First-principles data

We ran r2SCAN on an In atom (bonded to 4 O; to 5 O without the defect; 2.80 Å from the defect) at an O vacancy (charge +2; the missing O was bonded to 3 In and 1 Zn; nearest metals In at 2.2 Å, In at 2.4 Å, In at 2.8 Å, In at 3.3 Å and Zn at 3.5 Å) in reduced-density amorphous InGaZnO<sub>4</sub> (ρ = 5.53 g cm⁻³) (remark: not checked against measurements; a learned potential made the glass; includes a lasting rearrangement of the glass; without the cell's charged background, about 0.2 eV higher per unit of positive charge; with the core hole its sign may differ) and found that its initial-state In 1s binding-energy shift (relative to its element's mean in the defect-free film) is 0.04 eV and its initial-state In 1s binding-energy shift (relative to the same atom without the defect) is -0.04 eV. When an In atom (bonded to 7 O; 3.66 Å from the defect) at an O vacancy holding one H (charge +1; as H on metal; the missing O was bonded to 3 In and 1 Zn; nearest metals In at 1.9 Å, In at 2.2 Å, In at 2.3 Å, Ga at 3.5 Å and Zn at 3.5 Å) in amorphous multicomponent oxide with In, Ga and Zn cations in a mole ratio of 2:1:1 is calculated with r2SCAN (remark: not checked against measurements; a learned potential made the glass; includes a lasting rearrangement of the glass; without the cell's charged background, about 0.2 eV higher per unit of positive charge; with the core hole its sign may differ), the initial-state In 1s binding-energy shift (relative to its element's mean in the defect-free film) is -0.36 eV and the initial-state In 1s binding-energy shift (relative to the same atom without the defect) is -0.13 eV.